Simulation summary

| Compound | Space group | Case | Functional | Remark | Substitution energy E_sub [eV] |
|---|---|---|---|---|---|
| Ta10Ga6N | P-31m | Ge substituting for Ga, 1 in 12 | DFT (r2SCAN) | - | -0.25 |
| NiRhScSi₃ | C2/m | gallium atom occupying a silicon lattice site (GaSi) (3-fold site), 1 in 24 | DFT (PBEsol) | - | 0.34 |
| AlGa₂Ca₅ | Fmmm | indium atom occupying a gallium lattice site (InGa), 1 in 8 | DFT (r2SCAN) | - | 0.14 |
| In8PAs3Sb4 | Cm | Te substituting for Sb (site 2 of 4), 1 in 12 | DFT (PBEsol) | doubtful | -0.16 |